clean NiAl(110), surface Ni atom (bonded to H, 6 Al and 4 Ni; 0.2 Å below the adsorbate-free surface's top heavy atom; one of 2 alike) beside reacted HBr (split into Br (on Al and Ni) and H (on Ni)), surface coverage 1.08 nm⁻² by r²SCAN ΔSCF on r²SCAN+rVV10 geometries (remark: its lab check passed, but had no case like this; other products may be lower) => Ni 2p3/2 BE (vs. EF, one-point calibration to experiment) 852.77 eV, Ni 2p3/2 binding energy shift relative to the substrate peak -0.10 eV, initial-state Ni 2p3/2 chemical shift referenced to the substrate signal -0.11 eV, final-state (screening) contribution to the Ni 2p3/2 binding energy shift from the substrate line 0.01 eV
clean NiSi(010) (Pnma setting, b the shortest axis), surface Ni atom (bonded to 6 Si, and to N of the adsorbate; 1.7 Å below the adsorbate-free surface's top heavy atom) beside adsorbed atomic N, surface coverage 0.89 nm⁻² by r²SCAN ΔSCF on r²SCAN+rVV10 geometries (remark: its lab check passed, but had no case like this; the thin slab distorts; the surface is metastable, as it has a lower form; its calibration, in a metal, may not carry over) => Ni 2p3/2 BE (vs. EF, one-point calibration to experiment) 853.31 eV